PdNiAuIn (Pmmm), -3% biaxial strain in the (001) plane by rev-vdW-DF2 (remark: doubtful) => mean Fermi velocity 4.315 10⁵ m/s
Sc2RuIn (P4/mmm) by WC (remark: doubtful) => mean Fermi velocity 5.397 10⁵ m/s
Nb2IrCu (P4/mmm) by DFT (PBEsol) (remark: doubtful) => mean Fermi velocity 4.227 10⁵ m/s
InAl2 (I4/mmm) by HSEsol (remark: doubtful) => mean Fermi velocity 12.53 10⁵ m/s
NiAs-type ScTe, biaxial ε∥ = -1%, (11-20) plane by OFR2 (remark: doubtful) => mean Fermi velocity 3.024 10⁵ m/s
ZrInSi2 (P4/mmm) by DFT (LDA) (remark: doubtful) => mean Fermi velocity 6.050 10⁵ m/s
LuIn2Al (P4/mmm) by DFT (PBEsol) (remark: doubtful) => mean Fermi velocity 6.689 10⁵ m/s
ZrGa2In (P4/mmm) by DFT (r2SCAN) (remark: doubtful) => mean Fermi velocity 6.983 10⁵ m/s
B19 VPt (Pmma) by DFT (LDA) => mean Fermi velocity 3.402 10⁵ m/s
CaAuB (P-6m2), using the CaIrB cell parameters by LDA (VWN) (remark: doubtful) => mean Fermi velocity 5.636 10⁵ m/s
AgIn (Cmcm) by OFR2 (remark: doubtful) => mean Fermi velocity 10.29 10⁵ m/s
Ti (P6/mmm), +2.4% uniaxial strain along [1-100] by DFT (LDA) => mean Fermi velocity 2.223 10⁵ m/s, energy relative to the unstrained cell 4.960 meV/atom, uniaxial stress, positive in tension 3.773 GPa
B2 MnPd, biaxial ε∥ = +2.4%, (001) plane by TM (remark: not the ground state; doubtful) => mean Fermi velocity 6.147 10⁵ m/s, energy relative to the unstrained cell 0.972 meV/atom
MgNi (P4/mmm) by DFT (LDA) (remark: doubtful) => mean Fermi velocity 4.532 10⁵ m/s
Sr2CuGa (R3m) by DFT (PBEsol) (remark: doubtful) => mean Fermi velocity 2.796 10⁵ m/s
ZrSe (P4/nmm), using the ZrS cell parameters by DFT (PBEsol) (remark: doubtful) => mean Fermi velocity 4.428 10⁵ m/s
LaY2Sn (P4/mmm) by hybrid DFT (HSE06) (remark: doubtful) => mean Fermi velocity 3.240 10⁵ m/s
VTaP2 (P-3m1), on the lattice of VWP2 by HSEsol (remark: doubtful) => mean Fermi velocity 3.594 10⁵ m/s
VAgAl2 (P4/mmm) by hybrid DFT (HSE06) (remark: doubtful) => mean Fermi velocity 4.685 10⁵ m/s
Hf2MnRh (P4/mmm), +1.6% axial strain in the [110] direction by DFT (PBEsol) (remark: doubtful) => mean Fermi velocity 3.829 10⁵ m/s
Ta2WTi (Fm-3m), on the lattice of Ta2WRu by OFR2 (remark: doubtful) => mean Fermi velocity 4.849 10⁵ m/s
Pd2AgZn (P4/mmm) by BLYP (remark: doubtful) => mean Fermi velocity 9.931 10⁵ m/s
PtNiCu2 (I4/mmm) by DFT (PBEsol) (remark: doubtful) => mean Fermi velocity 2.754 10⁵ m/s
Zr2AgAl (P4/mmm), +1.5% axial strain in the [110] direction by DFT (r2SCAN) => mean Fermi velocity 3.586 10⁵ m/s, energy relative to the unstrained cell 1.191 meV/atom, uniaxial stress, positive in tension 1.516 GPa
VRh2Pt (P4/mmm) by PBEsol+SOC => mean Fermi velocity 2.883 10⁵ m/s
hcp Cd (P6_3/mmc), -2.25% axial strain in the [11-20] direction by DFT (PBEsol) (remark: doubtful) => mean Fermi velocity 12.10 10⁵ m/s, energy relative to the unstrained cell 2.002 meV/atom
CaLu2Ru (P4/mmm), on the lattice of CaY2Ru by hybrid DFT (HSE06) (remark: doubtful) => mean Fermi velocity 5.039 10⁵ m/s
AuCu2Ag (Pmmm) by DFT (LDA) => mean Fermi velocity 10.20 10⁵ m/s
WRu3 (P4/mmm) by DFT (PBEsol) (remark: doubtful) => mean Fermi velocity 4.549 10⁵ m/s
Al2ScSn (P4/mmm), using the Mg2ScSn cell parameters by DFT (LDA) (remark: doubtful) => mean Fermi velocity 5.604 10⁵ m/s
D022 VNi3 (I4/mmm) by LAK => mean Fermi velocity 2.821 10⁵ m/s
ZrAuCuSn (F-43m) by DFT (PBEsol) (remark: doubtful) => mean Fermi velocity 4.277 10⁵ m/s